Computed values

Crystal	Space group	System	Functional	Remark	Result
LiNbO3-type InFeO3	R3c	(0001) facet	r2SCAN	may be polar	surface energy 1.3 J/m²
MgFeHfVO6	R3	-	r²SCAN+U	-	density 6.25 g/cm³; energy above competing phases 62 meV/atom